| compound | system | theory | remark | ¹⁷O QCC (C_Q) [MHz] | asymmetry parameter of the nuclear quadrupole interaction |
|---|---|---|---|---|---|
| low-density amorphous InGaZnO4 (5.53 g/cm³) | O atom (bonded to 3 In and 1 Zn; 3.53 Å from the defect) at an O vacancy holding two H (charge 0; as two H on metals; the missing O was bonded to 4 In; nearest metals In at 2.1 Å, In at 2.3 Å, In at 2.3 Å, In at 2.5 Å and Zn at 3.5 Å) | r2SCAN meta-GGA | such values missed their lab check; a learned potential made the glass; the structure isn't a minimum in HSE06 | 2.56 | 0.13 |